Crystal & Symmetry & System & Functional & Remark & Result \\
\hline
ferroelectric LiNbO$_3$ & - & C interstitial defect & r2SCAN & the spin is unsure; a lower state may be missing & number of unpaired spins in charge state +4 0.0; number of unpaired spins in charge state +3 1; number of unpaired spins in charge state +2 0.0; number of unpaired spins in charge state 0 0.0 \\
wurtzite AlN & P63mc & interstitial Ta & r2SCAN & the spin is unsure; a lower state may be missing; the guest may have taken a host atom's site & number of unpaired spins in charge state +4 1; Ta local moment for q = +4 (PAW sphere) 0.40 μB \\
alpha-TeO$_2$ & - & P substituting for Te & r2SCAN & - & number of unpaired spins in charge state +1 0.0; number of unpaired spins in charge state 0 1; number of unpaired spins in charge state -1 0.0; P local moment for q = 0 (PAW sphere) 0.01 μB \\
aluminum arsenide AlAs & - & Pd interstitial defect & r2SCAN & the spin is unsure; a lower state may be missing & number of unpaired spins in charge state +1 1; number of unpaired spins in charge state 0 0.0; Pd local moment for q = +1 (PAW sphere) 0.33 μB \\